Q: What does r²SCAN give for a Ga atom (with a share of the trapped electrons; neighbours O at 1.89, 1.90 and 2.03 Å; nearest metal In at 2.62 Å; 2.48 Å from the defect) at interstitial H (charge -1; as a hydroxyl; nearest metals Ga at 2.5 Å, Ga at 2.5 Å, Ga at 2.6 Å, Ga at 2.6 Å and Ga at 3.0 Å) in indium gallium oxide (amorphous, 1 In per 5 Ga) (remark: such values missed their lab check; a learned potential made the glass; metals trap two of the electrons, and in HSE06 such forms are almost never as stable as charge +1)?
A: The quadrupole coupling C_Q of ⁷¹Ga is 25.2 MHz and the field-gradient asymmetry η is 0.83.

Q: What does HSE06 on r2SCAN geometries give for a Ga atom (bonded to 4 O; 3.42 Å from the defect) at an O vacancy holding one H (charge +1; as H on metal; the missing O was bonded to 1 Ga and 3 Zn; nearest metals Ga at 1.8 Å, Zn at 2.0 Å, Zn at 2.3 Å, Zn at 2.8 Å and Ga at 3.4 Å) in amorphous In-Ga-Zn oxide (In:Ga:Zn = 1:3:6) (remark: such values missed their lab check; a learned potential made the glass; the sign means little, as η is near 1)?
A: The quadrupole coupling C_Q of ⁷¹Ga is -7.8 MHz.